DFT results

With r2SCAN+rVV10, we obtain for a regular Si-Si bond near the SiO$_2$/Si$_{0.75}$Ge$_{0.25}$(001) interface with Si$_{0.75}$Ge$_{0.25}$ strained to Si (1.6 Å into the Si0.75Ge0.25 from interface 1, total charge 0, reaction: Si-Si + H2 → Si-H + H-Si) (remark: one path at one site in one model; the reactants have a lower arrangement; not checked against measurements) a forward barrier of 1.53 eV and a reaction energy (final less initial state) of -0.03 eV.

With RPBE, we obtain for a Si dangling bond (backed by three O) near the interface of SiO2 on Si(001) (model 3) (3.6 Å into the amorphous SiO2 from interface 2, total charge 0, reaction: Si• + HF → Si-F + H) (remark: one path at one site in one model; the released atom ends up bonded, not free; not checked against measurements) a forward barrier of 0.92 eV.